Calculated properties

Crystal & Symmetry & System & Theory & Fermi-level DOS per atom [states/(eV atom)] \\
\hline
intermetallic CuAl2 & I4/mcm & randomly distributed substitutional Ag on Al sites, Al-site fraction 18%, overall site fraction 11.9/100 & r2SCAN on PBEsol geometries & 0.31 \\